Q: What does transition-state theory on ωB97M-V//r2SCAN+rVV10 with a CCSD(T) cluster correction give for the reaction H* + H* → H2(g) (recombinative desorption; both atoms leave one Ge atom) with both atoms from the first of two neighbouring top atoms that aren't dimerised (GeH-H and GeH-H) on H-covered Si(001)-2×1 (2.36 nm² cell) (remark: r2SCAN+rVV10 missed its lab check on barriers)?
A: The log10 of the rate constant of crossing the barrier in s⁻¹ (400 °C) is 0.7, the log10 of the rate constant of crossing the barrier in s⁻¹ (600 °C) is 3.7, the log10 of the rate constant of crossing the barrier in s⁻¹ (800 °C) is 5.6 and the log10 of the rate constant of crossing the barrier in s⁻¹ (1000 °C) is 6.9.

Task: estimate the r2SCAN+rVV10//rev-vdW-DF2 result for *CCHCH$_{2}$CH(O)CHC → *CCHCH(O)CH$_{2}$CC + *H over W(110) (remark: not checked against measurements).
Answer: reaction energy (each species adsorbed separately) -1.18 eV

Q: What does r2SCAN+rVV10 give for monoclinic (P21/c) HfO2 with La on 12.5% of the cation sites, Ce on 6.25% of the cation sites and compensating vacancies on 3.12% of the O sites (stress-free, one quasi-random Hf26La4Ce2O62 cell)?
A: The mean Bader charge of La is 2.15 e, the mean Bader charge of Hf is 2.71 e, the mean Bader charge of Ce is 2.38 e and the mean Bader charge of O is -1.35 e.

Q: What does r2SCAN + spin-orbit coupling give for Pd$_{9}$Hf$_{5}$P$_{7}$ [Amm2, no. 38] (DFT-r2SCAN optimised structure, a$_{0}$ < c$_{0}$ < b$_{0}$)?
A: The mean Fermi velocity is 2.48 ×10⁵ m/s.